Simulation summary

cubic AlAs (aluminium arsenide) [F-43m] (pure shear stress on the (110) plane in the [1-10] direction) was studied in RPBE, where its true shear stress (at 42% shear strain) equals 6.59 GPa, its true shear stress (at 45.5% shear strain) equals 6.52 GPa and its true shear stress (at 49% shear strain) equals 6.36 GPa.